{"formula": "SrHf2N3", "sg": "P-3m1", "xc": "r2SCAN meta-GGA", "heat of formation [eV per atom]": -1.7}
{"formula": "barium zinc lead antimonide (BaZnPbSb)", "sg": "I4/mmm", "xc": "r2SCAN+rVV10", "heat of formation [eV per atom]": -0.6}